DFT (PBEsol) predicts that Ga$_2$AlP$_3$ (I-4m2) (+3% biaxial strain in the (001) plane) has a hole effective mass m$_h$* harmonically averaged over directions of 0.242 m0, a strain-induced change in total energy of 14.25 meV atom⁻¹ and a mean in-plane stress (negative in compression) of 3.705 GPa.
DFT (PBE) predicts that InTlClBr (P4mm) (+2% uniaxial strain along [001], other dimensions held) has a hole effective mass m$_h$* harmonically averaged over directions of 0.479 m0, a strain-induced change in total energy of 0.568 meV atom⁻¹ and a σ (uniaxial, tension positive) of 0.277 GPa.
PBEsol+D3(BJ) gives TeBr$_2$ (tellurium dibromide) (P4$_2$/mnm) a hole effective mass m$_h$* harmonically averaged over directions of 0.853 m0.
r2SCAN meta-GGA predicts that Ba$_3$WO$_6$ (tribarium tungstate) (R-3) (-0.8% biaxial strain in the (0001) plane) (remark: doubtful) has a hole effective mass m$_h$* harmonically averaged over directions of 3.669 m0.
DFT (PBE) gives AlGa$_2$YN$_4$ (Pm) a hole effective mass m$_h$* harmonically averaged over directions of 2.902 m0.
PBE+D3(BJ) gives InAlN2 (Pmn21) (+3% biaxial strain in the (001) plane, other dimensions held) a hole effective mass m$_h$* harmonically averaged over directions of 0.375 m0.
rev-vdW-DF2 predicts that HfSnS4 (P-3m1) (-0.8% uniaxial strain along [11-20]) has a hole effective mass m$_h$* harmonically averaged over directions of 0.811 m0, a strain-induced change in total energy of 0.640 meV atom⁻¹ and a σ (uniaxial, tension positive) of -1.024 GPa.
PBE+D3 predicts that AlGaCu$_2$O$_4$ (P2/m) (at 2.5 GPa) (remark: doubtful) has a hole effective mass m$_h$* harmonically averaged over directions of 1.092 m0.